Simulation summary

- adsorbed Si₂H₆ on bare W(110), associative (non-dissociative) adsorption at 0.88 nm⁻²: r²SCAN+rVV10 (remark: this method missed its lab check; partly dissociated, with a bond stretched by over 18%; at best metastable, as a reacted form is lower in r2SCAN+rVV10) adsorption energy E_ads (negative = exothermic) -5.43 eV
- monoclinic gallium oxide, chromium substituting for gallium (Cr_{Ga}), charge +2, spin 1/2, on the Ga site with 4 O at a mean 1.84 Å, about Cs symmetry, nucleus: O with 1 Cr at 1.69 Å and 1 Ga at 2.14 Å, 1.69 Å from the atom with the most spin: r²SCAN on HSE06 geometries (remark: in a test radical the isotropic part was over 25% off the all-electron value) isotropic part of the ¹⁷O hyperfine tensor 0.25 MHz, anisotropic ¹⁷O hyperfine coupling constant b (A∥ = a + 2b) -8.70 MHz